monoclinic ZrO$_2$, Ca$_{Zr}$-F$_{O}$ complex, charge 0, spin 1/2, on the O site with 3 Zr at a mean 2.09 Å, about C1 symmetry, nucleus: Zr with 7 O at 1.99 to 2.35 Å, 2.14 Å from the atom with the most spin
functional: r2SCAN on HSE06 geometries
remark: this charge is never the stable one
quadrupole coupling eQVzz/h of ⁹¹Zr: -40.4 MHz
net spin on the atom (in its Voronoi cell): -0.012 electrons

hafnium zirconium oxide HfZrO$_4$ (Pc, No. 7), F$_{O}$-F$_{O}$ complex, polar orthorhombic phase, Hf and Zr in alternate (001) planes, charge -1, spin 1/2, on the O site with 1 Hf and 2 Zr at a mean 2.11 Å and the O site with 1 Hf and 2 Zr at a mean 2.11 Å, about C1 symmetry, nucleus: Zr with 5 O at 2.17 to 2.80 Å and 2 F at 2.20 to 2.32 Å, with the most spin
functional: r2SCAN on HSE06 geometries
remark: not checked against measurements; this charge is never the stable one
quadrupole coupling eQVzz/h of ⁹¹Zr: -16.2 MHz